Calculated properties

Within LDA, scandium indium nitride (Sc2InN3) [C2/m] is found to have a calculated band gap of 0.74 eV.